## Br$_{2}$I$_{4}$InNaSr$_{2}$ [P1, triclinic]
HISS results
remark: doubtful: it includes the strain energy of another functional's geometry
energy relative to the composition-weighted average of NaSr$_{2}$InBr$_{6}$ and NaSr$_{2}$InI$_{6}$ in their R3 forms: 6.889 meV atom⁻¹